Calculated properties

strontium hafnium oxide (SrHfO₃) in R-3c was studied in DFT-PBEsol, where its lowest optical phonon at the zone centre (negative if imaginary) equals -41.44 cm⁻¹, its mean electronic relative permittivity equals 4.473, its long-wavelength refractive index (mean over directions) equals 2.115 and its birefringence (extraordinary less ordinary index) equals -0.031.